First-principles data

PBEsol on r2SCAN geometries predicts that Ti-site Mg in hexagonal Ti$_{5}$Si$_{3}$ (P6$_{3}$/mcm) (lowest-energy inequivalent site, rich limits bounded by the elemental phases or spontaneous vacancy formation, competing compounds not considered) (remark: not checked against measurements) has a heat of solution of bulk magnesium at the Ti-rich limit of 1.43 eV and a heat of solution of bulk magnesium at the Si-rich limit of 0.09 eV.